DFT results

r²SCAN predicts that Sc5Zr5Ge6 (space group Amm2) has an elastic constant (C44) of 80.9 GPa, an elastic constant (C55) of 70.2 GPa and an elastic constant (C66) of 71.1 GPa. r²SCAN gives monoclinic ScCa2SbO6 (space group #14) an elastic constant (C44) of 103 GPa, an elastic constant (C55) of 88.0 GPa, an elastic constant (C66) of 98.9 GPa, an elastic constant (C15) of -0.6 GPa, an elastic constant (C25) of 3.0 GPa and an elastic constant (C35) of -5.4 GPa.